Relaxed structures from a DFT study of interstitial H near the interface of SiO2 on relaxed Si0.25Ge0.75(001)

They can include metastable forms and reference structures, such as a clean host or a free molecule. Learned potentials proposed many of the starting structures, and made any amorphous part.

A periodic cell (Ge70H5O72Si66, charge +1), relaxed in HSE06:
213
Lattice="11.2212 0 0 0 11.2212 0 0.0683 0.5976 30.4881" pbc="T T T"
O 10.558 5.578 0.116
O 11.129 0.305 0.362
O 3.579 11.11 0.445
Ge 6.67 1.165 0.484
Ge 1.664 7.416 0.467
O 5.37 9.29 0.454
Si 4.791 4.819 0.709
Si 6.676 6.37 0.722
Si 0.963 1.477 0.788
Si 10.078 10.359 0.816
Si 9.627 4.492 0.881
Si 5.877 8.361 1.702
Si 2.753 0.373 1.801
Ge 5.665 2.926 1.909
Ge 2.899 5.813 1.858
Ge 0.099 8.635 1.947
Ge 8.335 0.179 2.014
Ge 11.048 3.032 2.087
Ge 8.303 5.739 2.32
Ge 4.162 1.603 3.31
Ge 1.449 4.402 3.308
Ge 4.29 7.262 3.269
Ge 7.043 9.809 3.304
Ge 1.577 10.023 3.299
Ge 9.858 7.263 3.398
Ge 9.702 1.591 3.494
Ge 7 4.179 3.574
Ge 0.029 0.133 4.721
Si 2.811 3.002 4.73
Si 2.911 8.622 4.729
Ge 5.572 11.294 4.657
Ge 5.56 5.74 4.768
Ge 0.028 5.781 4.755
Si 8.472 8.595 4.798
Si 8.431 2.932 4.969
Ge 1.428 1.591 6.114
Si 4.15 4.363 6.136
Ge 1.468 7.221 6.105
Ge 7.055 7.161 6.123
Si 4.224 9.97 6.14
Si 9.854 9.957 6.129
Ge 6.982 1.474 6.152
Si 9.855 4.377 6.173
Ge 2.836 0.154 7.525
Ge 5.546 2.941 7.495
Ge 0.023 2.992 7.545
Ge 2.814 5.771 7.544
Ge 0.026 8.596 7.54
Ge 5.626 8.585 7.518
Ge 8.439 11.298 7.519
Ge 8.468 5.764 7.552
Ge 9.852 1.506 8.907
Ge 6.983 4.355 8.902
Ge 4.189 1.576 8.994
Ge 1.444 4.351 8.993
Ge 4.217 7.196 8.961
Ge 9.822 7.209 8.99
Ge 7.044 9.939 8.982
Ge 1.449 9.976 8.988
Si 8.227 2.733 10.14
Si 2.848 3 10.394
Ge 0.062 5.814 10.369
Ge 5.599 5.756 10.371
Si 2.87 8.602 10.376
Si 8.435 8.596 10.386
Ge 5.615 11.358 10.377
Ge 11.243 11.375 10.412
H 9.262 3.607 11.011
Si 9.809 9.962 11.734
Ge 1.468 1.618 11.788
Ge 7.029 1.55 11.82
Si 4.209 4.374 11.763
Ge 1.491 7.198 11.772
Ge 7.024 7.194 11.751
Si 4.235 9.963 11.755
Si 10.06 4.581 12.01
Ge 11.191 8.563 13.091
Ge 2.912 11.395 13.149
Ge 5.651 3.072 13.162
Ge 2.845 5.73 13.212
Ge 8.392 5.784 13.198
Ge 5.591 8.582 13.188
Ge 8.504 11.366 13.186
Ge 0.097 3.003 13.293
Ge 1.4 9.974 14.425
Ge 4.347 1.612 14.58
Ge 9.838 1.616 14.65
Ge 9.857 7.125 14.581
Ge 4.15 7.203 14.648
Ge 7.095 9.929 14.579
Ge 7 4.455 14.702
Ge 1.499 4.374 14.779
Si 2.666 8.611 15.924
Si 8.52 8.555 15.947
Si 8.438 3.032 16.007
Ge 0.099 11.366 15.953
Ge 5.767 11.378 15.994
Si 2.922 2.883 16.064
Ge 11.249 5.832 16.157
Ge 5.578 5.932 16.151
Ge 3.781 10.386 17.03
Si 2.059 0.88 17.125
Si 10.323 9.538 17.117
Si 7.22 1.56 17.35
Si 0.839 7.858 17.269
Si 4.293 4.308 17.402
Si 7.078 7.396 17.435
Ge 9.923 4.212 17.507
H 10.946 3.159 17.959
O 8.424 0.911 18.283
O 7.774 6.274 18.366
O 3.312 5.094 18.495
O 6.503 8.547 18.459
H 3.991 10.028 18.497
Si 5.56 2.674 18.561
O 9.904 9.968 18.647
O 1.871 0.827 18.776
O 1.024 7.729 18.911
O 4.366 1.624 18.968
Si 8.895 5.512 19.242
Si 9.013 11.098 19.385
O 0.909 5.246 19.637
Si 2.933 1.608 19.721
O 2.286 3.065 19.833
Si 2.395 4.646 19.758
O 9.958 6.618 19.777
O 6.247 3.171 19.933
Si 0.336 6.722 19.98
Si 6.659 9.165 19.955
O 7.711 10.383 20.027
O 9.969 0.633 20.468
O 8.157 4.839 20.518
O 5.212 9.697 20.475
Si 6.719 4.267 21.004
O 7.148 8.017 20.999
O 5.586 5.416 21.05
O 3.189 1.02 21.18
O 2.996 5.141 21.155
O 3.991 7.52 21.271
O 0.676 7.166 21.484
Si 4.234 5.986 21.713
Si 4.427 9.007 21.726
Si 10.567 11.485 21.942
O 3.134 9.846 22.176
O 10.063 9.972 22.163
O 0.957 11.472 22.171
O 6.868 3.5 22.398
Si 2.562 11.357 22.369
Si 6.936 8.009 22.61
O 5.546 8.815 22.907
O 9.918 1.258 23.025
Si 0.508 6.92 23.071
O 6.885 6.498 23.16
O 4.215 5.837 23.317
O 11.02 5.506 23.378
O 8.154 8.691 23.364
Si 9.669 9.162 23.49
O 10.757 8.019 23.714
O 3.105 0.651 23.8
O 1.931 7.01 23.808
Si 6.581 3.055 23.918
O 5.211 2.223 24.055
O 7.737 2.026 24.363
Si 9.346 1.969 24.355
O 9.879 3.467 24.358
Si 3.205 6.311 24.493
Si 10.138 5.01 24.637
Si 7.17 5.932 24.657
O 6.562 4.431 24.792
O 8.768 5.843 24.821
O 9.664 10.09 24.772
Si 4.091 1.384 24.86
O 2.792 5.017 25.346
O 3.934 7.388 25.444
O 9.827 1.23 25.712
O 3.2 2.446 25.675
O 6.527 6.994 25.708
O 4.754 11.582 25.941
O 10.969 5.174 26.004
Si 10.226 10.915 25.996
O 0.616 10.767 26.108
Si 3.216 3.878 26.395
Si 5.192 7.596 26.437
O 5.223 9.161 26.863
O 4.647 4.196 27.068
Si 4.507 10.583 27.205
O 9.578 10.302 27.347
O 2.904 10.429 27.372
Si 1.422 11.019 27.492
O 2.181 3.837 27.608
Si 10.724 5.077 27.585
O 1.323 1.371 27.798
O 5.011 6.716 27.784
O 9.223 5.581 27.945
O 10.935 3.552 28.128
Si 5.232 5.167 28.208
O 6.791 4.755 28.337
O 0.573 6.08 28.286
Si 1.168 2.861 28.366
O 5.036 11.164 28.645
Si 10.296 9.75 28.682
O 0.633 10.225 28.665
O 10.338 8.153 28.856
Si 8.063 5.428 29.054
Si 0.163 7.077 29.494
O 4.513 4.977 29.645
H 7.432 2.32 29.735
O 7.528 6.823 29.735
O 1.544 2.832 29.931
O 9.491 10.377 29.928
O 8.663 4.474 30.24
Si 5.095 11.329 30.275
H 2.742 9.034 30.431

A periodic cell (Ge70H5O72Si66, net moment 1 μB), relaxed in HSE06:
213
Lattice="11.2212 0 0 0 11.2212 0 0.0683 0.5976 30.4881" pbc="T T T"
O 10.544 5.583 0.107
O 11.132 0.314 0.355
O 3.569 11.124 0.446
Ge 6.66 1.192 0.48
Ge 1.653 7.432 0.475
O 5.364 9.305 0.452
Si 4.784 4.838 0.719
Si 6.669 6.39 0.73
Si 0.961 1.488 0.796
Si 10.075 10.376 0.822
Si 9.612 4.506 0.888
Si 5.87 8.383 1.71
Si 2.751 0.386 1.812
Ge 5.657 2.947 1.919
Ge 2.888 5.83 1.864
Ge 8.331 0.211 2.005
Ge 0.092 8.652 1.96
Ge 11.03 3.043 2.083
Ge 8.299 5.764 2.328
Ge 4.156 1.621 3.319
Ge 1.42 4.42 3.301
Ge 4.282 7.281 3.271
Ge 7.036 9.85 3.296
Ge 1.572 10.039 3.312
Ge 9.848 7.291 3.419
Ge 9.698 1.605 3.507
Ge 6.996 4.199 3.582
Ge 0.026 0.148 4.742
Ge 5.574 0.099 4.673
Si 2.781 3.022 4.713
Si 2.906 8.636 4.741
Ge 0.013 5.794 4.769
Ge 5.551 5.761 4.771
Si 8.468 8.659 4.794
Si 8.426 2.95 4.979
Ge 1.426 1.609 6.127
Si 4.114 4.38 6.112
Ge 1.458 7.234 6.114
Ge 7.049 7.219 6.09
Si 4.222 9.99 6.149
Ge 6.988 1.495 6.177
Si 9.845 4.386 6.196
Si 9.846 9.996 6.169
Ge 2.837 0.165 7.541
Ge 5.487 2.95 7.453
Ge 8.455 5.837 7.507
Ge 5.627 8.61 7.528
Ge 0.025 2.998 7.57
Ge 2.808 5.785 7.552
Ge 0.017 8.6 7.557
Ge 8.454 11.357 7.585
Ge 6.766 4.579 8.706
Ge 9.908 1.521 8.993
Ge 4.203 1.58 9.012
Ge 1.446 4.363 9.003
Ge 4.185 7.241 8.96
Ge 9.828 7.192 9.009
Ge 7.057 9.948 8.998
Ge 1.463 9.963 9.001
H 7.78 3.646 9.736
Si 2.847 2.993 10.401
Ge 11.226 5.734 10.407
Ge 5.541 5.819 10.369
Si 2.854 8.603 10.392
Si 8.443 8.588 10.397
Ge 0.059 11.347 10.425
Ge 5.656 11.38 10.401
Si 8.746 2.733 10.64
Si 9.822 9.95 11.749
Ge 1.482 1.601 11.81
Si 4.224 4.358 11.761
Ge 1.469 7.15 11.759
Ge 7.048 7.164 11.761
Si 4.26 9.957 11.756
Ge 7.105 1.529 11.858
Si 9.922 4.316 11.863
Ge 8.442 5.704 13.146
Ge 11.198 8.532 13.093
Ge 5.682 3.053 13.156
Ge 2.845 5.704 13.21
Ge 5.61 8.558 13.19
Ge 8.506 11.314 13.235
Ge 2.934 11.377 13.155
Ge 0.094 3.001 13.283
Ge 1.411 9.951 14.421
Ge 4.37 1.597 14.577
Ge 9.864 1.59 14.648
Ge 9.858 7.071 14.557
Ge 4.156 7.18 14.637
Ge 7.109 9.873 14.615
Ge 7.02 4.449 14.689
Ge 1.506 4.336 14.777
Si 2.678 8.589 15.921
Si 8.449 3.009 15.995
Si 8.538 8.492 15.956
Ge 0.111 11.341 15.957
Ge 5.781 11.353 15.998
Si 2.939 2.86 16.064
Ge 0.044 5.807 16.146
Ge 5.588 5.912 16.142
Ge 3.791 10.365 17.03
Si 2.072 0.857 17.126
Si 10.336 9.507 17.112
Si 7.231 1.543 17.343
Si 0.85 7.831 17.261
Si 4.305 4.29 17.397
Si 7.086 7.36 17.443
Ge 9.928 4.193 17.496
H 10.944 3.145 17.975
O 8.431 0.896 18.29
O 7.751 6.239 18.403
O 3.323 5.074 18.497
O 6.514 8.523 18.467
H 3.994 10.006 18.499
Si 5.576 2.663 18.556
O 9.914 9.944 18.645
O 1.886 0.813 18.784
O 1.035 7.704 18.91
O 4.387 1.611 18.982
Si 8.903 5.482 19.24
Si 9.026 11.078 19.376
Si 2.95 1.594 19.721
O 0.918 5.224 19.653
Si 2.408 4.63 19.758
O 9.963 6.596 19.775
O 2.302 3.05 19.852
O 6.26 3.159 19.936
Si 0.341 6.702 19.974
Si 6.673 9.149 19.954
O 7.728 10.363 20.034
O 9.981 0.613 20.465
O 8.181 4.814 20.535
O 5.229 9.688 20.483
Si 6.734 4.254 21.001
O 7.157 8.006 21.01
O 5.604 5.408 21.056
O 3.2 1.006 21.186
O 3.01 5.134 21.155
O 4.007 7.512 21.28
O 0.672 7.154 21.482
Si 4.248 5.975 21.711
Si 4.442 9 21.73
Si 10.575 11.474 21.939
O 3.147 9.836 22.187
O 10.067 9.965 22.172
O 0.964 11.457 22.179
O 6.87 3.493 22.404
Si 2.571 11.347 22.37
Si 6.944 8.001 22.617
O 5.557 8.811 22.917
O 9.925 1.254 23.021
Si 0.512 6.912 23.067
O 6.886 6.492 23.172
O 4.223 5.824 23.318
O 11.022 5.501 23.387
O 8.163 8.677 23.377
Si 9.677 9.154 23.497
O 10.768 8.014 23.721
O 3.107 0.646 23.806
O 1.938 7.001 23.8
Si 6.584 3.05 23.921
O 5.213 2.221 24.062
Si 9.348 1.964 24.348
O 7.739 2.015 24.362
O 9.874 3.465 24.355
Si 3.212 6.306 24.487
Si 10.137 5.006 24.644
Si 7.17 5.927 24.667
O 6.569 4.423 24.801
O 8.769 5.842 24.832
O 9.668 10.082 24.78
Si 4.091 1.383 24.864
O 2.797 5.017 25.348
O 3.936 7.39 25.434
O 9.831 1.229 25.706
O 3.2 2.446 25.678
O 6.525 6.989 25.719
O 4.756 11.582 25.946
O 10.964 5.163 26.013
Si 10.229 10.916 25.999
O 0.619 10.769 26.111
Si 3.214 3.878 26.4
Si 5.187 7.597 26.438
O 5.217 9.163 26.865
O 4.641 4.195 27.078
Si 4.507 10.587 27.212
O 9.579 10.313 27.352
O 2.902 10.436 27.373
Si 1.42 11.026 27.497
O 2.171 3.84 27.605
Si 10.718 5.083 27.597
O 1.315 1.378 27.797
O 4.991 6.719 27.782
O 9.216 5.588 27.95
O 10.93 3.558 28.143
Si 5.223 5.174 28.216
O 6.785 4.774 28.332
O 0.567 6.091 28.286
Si 1.164 2.866 28.375
O 5.032 11.172 28.648
Si 10.294 9.759 28.689
O 0.632 10.231 28.667
O 10.333 8.162 28.852
Si 8.053 5.446 29.061
Si 0.158 7.087 29.499
H 7.396 2.345 29.715
O 4.509 4.987 29.652
O 7.516 6.842 29.734
O 1.551 2.836 29.934
O 9.491 10.388 29.932
O 8.644 4.491 30.247
Si 5.089 11.346 30.283
H 2.724 9.045 30.418

A periodic cell (Ge70H5O72Si66, net moment 1 μB), relaxed in HSE06:
213
Lattice="11.2212 0 0 0 11.2212 0 0.0683 0.5976 30.4881" pbc="T T T"
O 10.552 5.576 0.119
O 11.137 0.305 0.372
Ge 6.675 1.173 0.494
Ge 1.663 7.417 0.489
O 5.373 9.294 0.46
O 3.579 11.115 0.453
Si 4.792 4.826 0.728
Si 6.677 6.378 0.743
Si 0.967 1.479 0.807
Si 10.082 10.363 0.834
Si 9.626 4.495 0.901
Si 5.877 8.371 1.719
Si 2.759 0.375 1.819
Ge 5.671 2.933 1.924
Ge 2.897 5.815 1.88
Ge 8.339 0.189 2.026
Ge 0.097 8.635 1.97
Ge 11.05 3.034 2.106
Ge 8.305 5.745 2.34
Ge 4.173 1.605 3.324
Ge 1.447 4.404 3.337
Ge 4.29 7.268 3.284
Ge 7.045 9.822 3.318
Ge 1.578 10.025 3.316
Ge 9.86 7.266 3.43
Ge 9.705 1.594 3.518
Ge 7.002 4.184 3.596
Ge 0.036 0.135 4.744
Si 2.826 3.006 4.745
Si 2.909 8.623 4.748
Ge 5.582 11.303 4.683
Ge 5.56 5.749 4.787
Ge 0.017 5.772 4.792
Si 8.473 8.616 4.816
Si 8.433 2.937 4.994
Ge 1.442 1.597 6.121
Ge 1.465 7.22 6.125
Ge 7.056 7.18 6.129
Ge 6.989 1.482 6.188
Si 4.157 4.368 6.164
Si 9.844 4.37 6.227
Si 4.224 9.974 6.155
Si 9.855 9.971 6.164
Ge 2.837 0.154 7.538
Ge 5.552 2.947 7.533
Ge 5.625 8.592 7.532
Ge 0.029 2.956 7.571
Ge 2.804 5.766 7.569
Ge 8.423 5.771 7.576
Ge 0.017 8.584 7.565
Ge 8.449 11.319 7.569
Ge 9.873 1.5 8.977
Ge 4.187 1.574 9.012
Ge 1.419 4.352 9.015
Ge 6.962 4.366 8.958
Ge 4.208 7.204 8.969
Ge 9.817 7.181 9.014
Ge 7.044 9.941 8.999
Ge 1.457 9.961 8.995
H 9.451 4.033 9.251
Si 8.619 3.12 10.255
Si 2.84 3 10.403
Ge 11.221 5.75 10.431
Ge 5.575 5.775 10.389
Si 2.872 8.604 10.389
Si 8.433 8.588 10.397
Ge 0.045 11.346 10.428
Ge 5.653 11.397 10.393
Ge 7.12 1.648 11.74
Si 9.811 9.955 11.745
Ge 1.462 1.615 11.804
Si 4.199 4.377 11.775
Ge 1.469 7.179 11.755
Ge 7.029 7.183 11.773
Si 4.254 9.981 11.753
Si 9.854 4.359 11.85
Ge 5.679 3.08 13.14
Ge 11.191 8.551 13.093
Ge 2.828 5.734 13.211
Ge 8.423 5.745 13.172
Ge 5.594 8.586 13.188
Ge 2.918 11.396 13.15
Ge 8.503 11.396 13.159
Ge 0.042 3.015 13.252
Ge 1.401 9.97 14.42
Ge 4.363 1.618 14.562
Ge 9.848 1.609 14.644
Ge 9.844 7.11 14.567
Ge 4.145 7.205 14.642
Ge 7.098 9.947 14.56
Ge 1.465 4.362 14.745
Ge 7 4.472 14.694
Si 2.665 8.61 15.924
Si 8.519 8.559 15.93
Si 2.914 2.89 16.035
Si 8.435 3.03 15.992
Ge 0.098 11.361 15.95
Ge 5.772 11.385 15.987
Ge 11.244 5.831 16.144
Ge 5.574 5.937 16.146
Ge 3.783 10.391 17.018
Si 2.061 0.883 17.11
Si 10.322 9.533 17.111
Si 7.221 1.566 17.343
Si 0.835 7.85 17.265
Si 4.281 4.31 17.384
Si 7.075 7.406 17.424
Ge 9.915 4.213 17.492
H 10.933 3.166 17.971
O 8.416 0.919 18.297
O 7.774 6.295 18.371
Si 5.556 2.682 18.542
O 3.308 5.083 18.499
O 6.501 8.555 18.461
H 3.991 10.042 18.49
O 9.9 9.968 18.645
O 1.871 0.836 18.767
O 1.022 7.72 18.913
O 4.368 1.627 18.965
Si 8.893 5.512 19.227
Si 9.012 11.099 19.381
Si 2.936 1.606 19.712
O 0.907 5.236 19.652
Si 2.395 4.64 19.761
O 9.955 6.61 19.788
O 2.289 3.06 19.861
O 6.224 3.184 19.926
Si 0.334 6.715 19.979
Si 6.66 9.168 19.952
O 7.716 10.383 20.04
O 9.97 0.629 20.472
O 8.151 4.839 20.508
O 5.216 9.702 20.485
Si 6.714 4.272 20.992
O 7.145 8.019 21.002
O 5.588 5.429 21.059
O 3.196 1.007 21.172
O 2.996 5.145 21.158
O 3.987 7.525 21.279
O 0.673 7.159 21.488
Si 4.231 5.991 21.714
Si 4.43 9.011 21.731
Si 10.572 11.486 21.942
O 3.138 9.847 22.192
O 10.074 9.973 22.174
O 0.961 11.477 22.176
O 6.863 3.504 22.39
Si 2.567 11.361 22.367
Si 6.938 8.012 22.61
O 5.547 8.815 22.914
O 9.924 1.259 23.03
Si 0.507 6.915 23.071
O 6.891 6.503 23.166
O 4.213 5.84 23.321
O 11.022 5.5 23.389
O 8.154 8.698 23.365
Si 9.672 9.16 23.495
O 10.753 8.01 23.718
O 3.106 0.662 23.8
O 1.928 7.009 23.815
Si 6.581 3.06 23.909
O 5.213 2.226 24.056
O 7.737 2.03 24.354
Si 9.346 1.968 24.357
O 9.884 3.465 24.374
Si 3.206 6.314 24.497
Si 10.14 5.009 24.65
Si 7.17 5.935 24.66
O 6.562 4.433 24.789
O 8.768 5.841 24.83
O 9.666 10.079 24.785
Si 4.093 1.39 24.863
O 2.796 5.021 25.355
O 3.933 7.392 25.447
O 9.815 1.223 25.715
O 3.207 2.454 25.681
O 6.525 6.996 25.712
O 4.756 11.587 25.944
O 10.966 5.178 26.018
Si 10.224 10.912 26.005
O 0.615 10.775 26.113
Si 3.22 3.883 26.407
Si 5.191 7.601 26.441
O 5.222 9.167 26.864
O 4.649 4.204 27.08
Si 4.509 10.59 27.212
O 9.581 10.303 27.359
O 2.904 10.437 27.369
Si 1.423 11.026 27.498
O 2.183 3.839 27.617
Si 10.724 5.083 27.602
O 1.323 1.378 27.801
O 5.011 6.723 27.788
O 9.222 5.584 27.96
O 10.938 3.556 28.138
Si 5.234 5.176 28.223
O 6.793 4.766 28.346
O 0.574 6.086 28.296
Si 1.17 2.864 28.381
Si 10.301 9.753 28.696
O 0.638 10.23 28.669
O 5.035 11.166 28.652
O 10.344 8.157 28.864
Si 8.064 5.435 29.074
Si 0.167 7.08 29.511
H 7.425 2.319 29.733
O 4.514 4.99 29.657
O 7.527 6.83 29.75
O 1.547 2.831 29.942
O 9.498 10.384 29.94
O 8.661 4.478 30.256
Si 5.098 11.334 30.288
H 2.736 9.032 30.439

A periodic cell (Ge70H5O72Si66, charge -1), relaxed in HSE06:
213
Lattice="11.2212 0 0 0 11.2212 0 0.0683 0.5976 30.4881" pbc="T T T"
O 10.547 5.566 0.104
O 11.138 0.303 0.362
O 3.577 11.113 0.446
Ge 6.677 1.173 0.494
Ge 1.664 7.414 0.496
O 5.372 9.289 0.452
Si 4.794 4.824 0.731
Si 6.677 6.378 0.745
Si 0.968 1.475 0.81
Si 10.084 10.363 0.837
Si 9.624 4.489 0.9
Si 5.876 8.372 1.722
Si 2.762 0.372 1.82
Ge 5.673 2.932 1.927
Ge 2.901 5.812 1.885
Ge 8.341 0.19 2.029
Ge 0.097 8.636 1.974
Ge 11.05 3.032 2.105
Ge 8.307 5.743 2.338
Ge 4.176 1.603 3.325
Ge 1.447 4.403 3.337
Ge 4.293 7.268 3.288
Ge 7.042 9.825 3.319
Ge 1.58 10.026 3.32
Ge 9.858 7.264 3.431
Ge 9.708 1.595 3.523
Ge 7.003 4.186 3.6
Si 2.829 3.005 4.74
Ge 5.586 11.308 4.694
Ge 0.042 0.139 4.753
Ge 0.017 5.771 4.792
Ge 5.566 5.755 4.796
Si 2.91 8.623 4.753
Si 8.472 8.616 4.812
Si 8.436 2.939 4.998
Ge 1.452 1.604 6.129
Ge 1.464 7.219 6.129
Ge 7.068 7.183 6.14
Ge 6.993 1.488 6.203
Si 4.156 4.366 6.159
Si 9.849 4.372 6.228
Si 4.226 9.973 6.161
Si 9.853 9.97 6.159
Ge 2.844 0.156 7.547
Ge 5.545 2.958 7.54
Ge 5.63 8.595 7.54
Ge 0.03 2.959 7.573
Ge 2.808 5.765 7.571
Ge 8.432 5.764 7.585
Ge 11.235 8.588 7.566
Ge 8.456 11.311 7.576
Ge 9.877 1.495 8.97
Ge 4.203 1.563 9.026
Ge 1.423 4.355 9.018
Ge 6.957 4.367 8.957
Ge 4.205 7.21 8.974
Ge 9.822 7.186 9.017
Ge 1.458 9.962 8.999
Ge 7.032 9.955 9.014
H 9.616 4.161 9.124
Si 8.748 3.26 10.096
Ge 5.692 0.214 10.44
Si 2.843 2.997 10.4
Ge 5.562 5.765 10.381
Ge 11.235 5.764 10.434
Si 2.878 8.614 10.393
Si 8.431 8.59 10.394
Ge 0.031 11.337 10.424
Ge 7.246 1.757 11.64
Si 4.268 9.994 11.743
Ge 1.456 1.61 11.795
Si 4.204 4.361 11.784
Si 9.864 4.37 11.84
Ge 1.477 7.185 11.756
Ge 7.024 7.174 11.764
Si 9.795 9.957 11.756
Ge 5.698 3.032 13.106
Ge 11.185 8.55 13.09
Ge 2.917 11.395 13.145
Ge 8.454 11.408 13.131
Ge 0.029 3.007 13.243
Ge 2.829 5.726 13.208
Ge 8.419 5.732 13.165
Ge 5.594 8.585 13.182
Ge 1.396 9.97 14.414
Ge 4.359 1.629 14.553
Ge 9.831 1.587 14.624
Ge 9.834 7.107 14.559
Ge 4.144 7.201 14.634
Ge 7.103 9.942 14.557
Ge 1.457 4.353 14.735
Ge 6.98 4.452 14.672
Si 2.66 8.605 15.917
Si 8.514 8.552 15.931
Ge 0.09 11.36 15.943
Si 2.902 2.884 16.032
Si 8.427 3.021 15.973
Ge 5.762 11.379 15.975
Ge 11.239 5.827 16.131
Ge 5.574 5.929 16.135
Ge 3.775 10.388 17.014
Si 2.051 0.879 17.107
Si 10.32 9.528 17.104
Si 7.216 1.559 17.329
Si 0.831 7.843 17.255
Si 4.275 4.305 17.373
Si 7.071 7.396 17.418
Ge 9.905 4.208 17.472
H 10.921 3.167 17.972
O 8.405 0.917 18.301
O 7.758 6.292 18.388
Si 5.552 2.677 18.526
O 3.312 5.074 18.507
O 6.494 8.547 18.461
H 3.973 10.035 18.487
O 9.902 9.965 18.644
O 1.866 0.833 18.771
O 1.017 7.709 18.91
O 4.369 1.622 18.966
Si 8.889 5.499 19.216
Si 9.01 11.093 19.372
Si 2.937 1.599 19.707
O 0.907 5.224 19.659
Si 2.396 4.631 19.762
O 9.951 6.595 19.789
O 2.292 3.053 19.879
O 6.213 3.182 19.919
Si 6.66 9.163 19.946
Si 0.329 6.704 19.97
O 7.72 10.373 20.043
O 9.966 0.623 20.472
O 8.153 4.826 20.507
O 5.219 9.7 20.49
Si 6.713 4.265 20.98
O 7.142 8.014 21.002
O 5.591 5.426 21.062
O 3.199 0.995 21.169
O 2.994 5.143 21.162
O 3.989 7.522 21.282
O 0.667 7.152 21.483
Si 4.232 5.986 21.711
Si 4.433 9.007 21.731
Si 10.571 11.48 21.936
O 3.139 9.841 22.199
O 10.076 9.967 22.176
O 0.96 11.47 22.175
O 6.859 3.497 22.382
Si 2.568 11.355 22.363
Si 6.937 8.008 22.607
O 5.547 8.81 22.918
O 9.927 1.253 23.029
Si 0.503 6.906 23.064
O 6.893 6.499 23.165
O 4.215 5.838 23.321
O 11.018 5.492 23.388
O 8.154 8.693 23.365
Si 9.672 9.153 23.494
O 10.751 8.001 23.717
O 3.103 0.659 23.799
O 1.924 6.999 23.811
Si 6.579 3.055 23.9
O 5.212 2.22 24.052
O 7.736 2.025 24.346
Si 9.345 1.962 24.354
O 9.882 3.459 24.378
Si 3.204 6.309 24.493
Si 10.138 5.004 24.651
Si 7.167 5.929 24.658
O 6.561 4.426 24.783
O 8.765 5.835 24.832
O 9.666 10.069 24.786
Si 4.092 1.385 24.86
O 2.796 5.016 25.353
O 3.928 7.39 25.444
O 9.808 1.215 25.712
O 3.21 2.451 25.679
O 6.52 6.989 25.709
O 4.758 11.583 25.941
O 10.966 5.175 26.017
Si 10.223 10.906 26.005
O 0.614 10.774 26.109
Si 3.222 3.881 26.407
Si 5.186 7.597 26.439
O 5.219 9.164 26.858
O 4.651 4.203 27.077
Si 4.509 10.588 27.212
O 9.582 10.298 27.358
O 2.903 10.437 27.36
Si 1.422 11.027 27.494
O 2.184 3.836 27.616
Si 10.724 5.085 27.603
O 1.321 1.379 27.79
O 5.004 6.721 27.784
O 9.221 5.583 27.955
O 10.94 3.557 28.136
Si 5.235 5.174 28.224
O 6.795 4.769 28.335
O 0.577 6.089 28.289
Si 1.171 2.863 28.383
O 5.034 11.164 28.648
Si 10.303 9.751 28.699
O 0.639 10.231 28.663
O 10.349 8.155 28.859
Si 8.064 5.436 29.073
Si 0.172 7.079 29.513
H 7.418 2.31 29.723
O 4.518 4.986 29.655
O 7.524 6.829 29.744
O 1.55 2.824 29.94
O 9.5 10.383 29.938
O 8.659 4.474 30.249
Si 5.099 11.333 30.291
H 2.73 9.027 30.426
